Calculated properties

Calculations on monoclinic ordered AgBTe<sub>1.5</sub>Se<sub>0.5</sub> [C2, no. 5] with HSE (remark: doubtful: the cell and its end members may not have kept one structure) yield an energy of mixing from AgBSe2 and AgBTe2 in the I-42d structure of 9.468 meV/atom.